Formula, Space group, Case, Theory, Remark, Seebeck coefficient S at room temperature and doping concentration 1e+18 cm⁻³ [μV K⁻¹], Seebeck coefficient S at room temperature and doping concentration 1e+19 cm⁻³ [μV K⁻¹], Seebeck coefficient S at room temperature and doping concentration 1e+20 cm⁻³ [μV K⁻¹], Seebeck coefficient S at room temperature and doping concentration 1e+21 cm⁻³ [μV K⁻¹]
HgCd2S3, Cmc21, holes, r2SCAN+SOC, "The undoped crystal's own electrons and holes change the coefficient by 10 μV/K or more up to 10¹⁸ per cm³ at 900 K, and the second set's often at heavier doping and lower temperature too. Those values hang on the gap, and on giving electrons and holes the same relaxation time. r2SCAN usually makes a gap too narrow. HSE06 gives these bands a gap of 1.60 eV", 567, 370, 188, 63
rhombohedral GeSbTe3, R-3, holes, r2SCAN+SOC, "The undoped crystal's own electrons and holes change the coefficient by 10 μV/K or more up to 10¹⁸ per cm³ at 300 K, up to 10¹⁹ at 600 K and up to 10²⁰ at 900 K, and the second set's often at heavier doping and lower temperature too. Those values, of which some even have their sign reversed, hang on the gap, and on giving electrons and holes the same relaxation time. r2SCAN usually makes a gap too narrow. HSE06 gives these bands a gap of 0.34 eV", 489, 312, 137, 29